DFT results

compound; space group; functional; remark; energy of mixing from BaYAgS2Se and BaYAgS2Te in the Cmcm structure [meV/atom]
ordered BaYAgS2Te0.5Se0.5; Amm2; PBEsol; doubtful: the cell and its end members may not have kept one structure; 6.779